Calculated properties

scalar-relativistic r2SCAN run on an isolated pair of neutral Ta and Os atoms, lowest electronic state found, the interaction energy over the bare nuclei's repulsion (remark: not checked against measurements; lacks spin-orbit coupling, which matters here) finished: screening function φ(1.8 Å) = -8.23e-05, screening function φ(2 Å) = -0.000141
scalar-relativistic r2SCAN run on isolated neutral Be–Ta atom pair, screened-to-unscreened ratio of the internuclear potential, for the lowest state found (remark: not checked against measurements; lacks spin-orbit coupling, which matters here) finished: screening function φ(0.7 Å) = 0.0261, screening function φ(0.8 Å) = 0.0181, screening function φ(0.9 Å) = 0.0125, screening function φ(1 Å) = 0.00852, screening function φ(1.1 Å) = 0.00587, screening function φ(1.2 Å) = 0.00411
scalar-relativistic r2SCAN run on isolated neutral Ne–Mn atom pair, screened-to-unscreened ratio of the internuclear potential, for the lowest state found (remark: not checked against measurements) finished: screening function φ(0.125 Å) = 0.420, screening function φ(0.15 Å) = 0.365, screening function φ(0.2 Å) = 0.277, screening function φ(0.25 Å) = 0.216, screening function φ(0.3 Å) = 0.174, screening function φ(0.35 Å) = 0.143
scalar-relativistic r2SCAN run on isolated neutral Kr–Tl atom pair, screened-to-unscreened ratio of the internuclear potential, for the lowest state found (remark: not checked against measurements; lacks spin-orbit coupling, which matters here) finished: screening function φ(3 Å) = 8.42e-06, screening function φ(3.25 Å) = 3.57e-07, screening function φ(3.5 Å) = -2.54e-06
scalar-relativistic r2SCAN run on isolated neutral Ar–K atom pair, screened-to-unscreened ratio of the internuclear potential, for the lowest state found (remark: not checked against measurements) finished: screening function φ(0.45 Å) = 0.0979, screening function φ(0.5 Å) = 0.0825, screening function φ(0.6 Å) = 0.0610, screening function φ(0.7 Å) = 0.0470, screening function φ(0.8 Å) = 0.0354, screening function φ(0.9 Å) = 0.0260
scalar-relativistic r2SCAN run on isolated neutral Xe–Ta atom pair, screened-to-unscreened ratio of the internuclear potential, for the lowest state found (remark: not checked against measurements; lacks spin-orbit coupling, which matters here) finished: screening function φ(1.2 Å) = 0.00295, screening function φ(1.3 Å) = 0.00220, screening function φ(1.4 Å) = 0.00163, screening function φ(1.5 Å) = 0.00120, screening function φ(1.6 Å) = 0.000879, screening function φ(1.8 Å) = 0.000467
scalar-relativistic r2SCAN run on isolated neutral V–Ba atom pair, screened-to-unscreened ratio of the internuclear potential, for the lowest state found (remark: not checked against measurements; r2SCAN's free V atom has a configuration that isn't the lowest in CCSD(T)) finished: screening function φ(1.6 Å) = 0.00112, screening function φ(1.8 Å) = 0.000471, screening function φ(2 Å) = 0.000125, screening function φ(2.2 Å) = -4.51e-05, screening function φ(2.4 Å) = -0.000132
scalar-relativistic r2SCAN run on isolated neutral Na–V atom pair, screened-to-unscreened ratio of the internuclear potential, for the lowest state found (remark: not checked against measurements) finished: screening function φ(0.15 Å) = 0.369, screening function φ(0.2 Å) = 0.281, screening function φ(0.25 Å) = 0.220, screening function φ(0.3 Å) = 0.178, screening function φ(0.35 Å) = 0.147, screening function φ(0.4 Å) = 0.119
scalar-relativistic r2SCAN run on isolated neutral Cl–K atom pair, screened-to-unscreened ratio of the internuclear potential, for the lowest state found (remark: not checked against measurements) finished: screening function φ(0.45 Å) = 0.0985, screening function φ(0.5 Å) = 0.0827, screening function φ(0.6 Å) = 0.0609, screening function φ(0.7 Å) = 0.0469, screening function φ(0.8 Å) = 0.0356, screening function φ(0.9 Å) = 0.0260
scalar-relativistic r2SCAN run on isolated neutral Ca–Pb atom pair, screened-to-unscreened ratio of the internuclear potential, for the lowest state found (remark: not checked against measurements; lacks spin-orbit coupling, which matters here) finished: screening function φ(1 Å) = 0.00816, screening function φ(1.1 Å) = 0.00607, screening function φ(1.2 Å) = 0.00453, screening function φ(1.3 Å) = 0.00338, screening function φ(1.4 Å) = 0.00251, screening function φ(1.5 Å) = 0.00186
scalar-relativistic r2SCAN run on isolated neutral Ni–Re atom pair, screened-to-unscreened ratio of the internuclear potential, for the lowest state found (remark: not checked against measurements) finished: screening function φ(0.8 Å) = 0.0107, screening function φ(0.9 Å) = 0.00696
scalar-relativistic r2SCAN run on an isolated pair of neutral K and Ru atoms, lowest electronic state found, the interaction energy over the bare nuclei's repulsion (remark: not checked against measurements) finished: screening function φ(1.2 Å) = 0.00464, screening function φ(1.3 Å) = 0.00325, screening function φ(1.4 Å) = 0.00223, screening function φ(1.5 Å) = 0.00146, screening function φ(1.6 Å) = 0.000933, screening function φ(1.8 Å) = 0.000345
scalar-relativistic r2SCAN run on isolated neutral Sr–Hf atom pair, screened-to-unscreened ratio of the internuclear potential, for the lowest state found (remark: not checked against measurements; lacks spin-orbit coupling, which matters here) finished: screening function φ(1.1 Å) = 0.00401, screening function φ(1.2 Å) = 0.00289, screening function φ(1.3 Å) = 0.00208, screening function φ(1.4 Å) = 0.00149, screening function φ(1.5 Å) = 0.00108, screening function φ(1.6 Å) = 0.000772
scalar-relativistic r2SCAN run on isolated neutral Ga–Sn atom pair, screened-to-unscreened ratio of the internuclear potential, for the lowest state found (remark: not checked against measurements) finished: screening function φ(0.7 Å) = 0.0229, screening function φ(0.8 Å) = 0.0161, screening function φ(0.9 Å) = 0.0112, screening function φ(1 Å) = 0.00770, screening function φ(1.1 Å) = 0.00525, screening function φ(1.2 Å) = 0.00361
scalar-relativistic r2SCAN run on isolated neutral Be–Sn atom pair, screened-to-unscreened ratio of the internuclear potential, for the lowest state found (remark: not checked against measurements) finished: screening function φ(0.125 Å) = 0.397, screening function φ(0.15 Å) = 0.347, screening function φ(0.2 Å) = 0.275, screening function φ(0.25 Å) = 0.218, screening function φ(0.3 Å) = 0.173, screening function φ(0.35 Å) = 0.138
scalar-relativistic r2SCAN run on isolated neutral Zn–Ga atom pair, screened-to-unscreened ratio of the internuclear potential, for the lowest state found (remark: not checked against measurements) finished: screening function φ(0.6 Å) = 0.0362, screening function φ(0.7 Å) = 0.0245, screening function φ(0.8 Å) = 0.0168, screening function φ(0.9 Å) = 0.0114, screening function φ(1 Å) = 0.00755, screening function φ(1.1 Å) = 0.00506